Simulation summary

WAs (space group I4₁md) was studied in LAK, where its mean density of states in a window of roughly ±0.2 eV centred on EF equals 0.539 states/eV per atom and its average vF equals 4.638 10⁵ m/s.

Nb3Ta3PtAl (space group R3) (on the lattice of Nb3Mo3PtAl) was studied in r2SCAN meta-GGA, where its mean density of states in a window of roughly ±0.2 eV centred on EF equals 1.178 states/eV per atom.

body-centered cubic lead was studied in r2SCAN meta-GGA, where its mean density of states in a window of roughly ±0.2 eV centred on EF equals 0.563 states/eV per atom and its average vF equals 13.79 10⁵ m/s.

Within WC, Fe3Sn (space group P63/mmc) (no spin) is found to have a mean density of states in a window of roughly ±0.2 eV centred on EF of 2.946 states/eV per atom.